The reaction Hf(NMe2)4 → C8H23HfN4* + H* (by C-H scission; Hf(NMe2)4 = tetrakis(dimethylamido)hafnium) at a full inhibitor layer of methanethiol (bound by MeSH → CH3S* + ½ H2; 8.1 per nm²) on bare W(110) (1.48 nm² cell) was studied in rev-vdW-DF2//r²SCAN+rVV10 (remark: not checked against measurements; a product has no bond to the surface, and might desorb), where its ΔE_r for forming the adsorbed products from the non-interacting reactants equals 1.26 eV.